Calculated properties

| Crystal | Space group | System | Theory | Result |
|---|---|---|---|---|
| Ag₂SnSeS₂ | No. 36 | S-site N (N_S) | r2SCAN+rVV10 with HSE06 band edges | donor level (+/0) above Ev 0.15 eV; donor level (+/0) below Ec 0.89 eV; acceptor level (0/-) above Ev 0.76 eV; acceptor level (0/-) below Ec 0.29 eV |
| NiTa3S6 | P6322 | (0001) surface, ending in half a plane of Ni over 3 S | r²SCAN | E_surf 0.52 J m⁻² |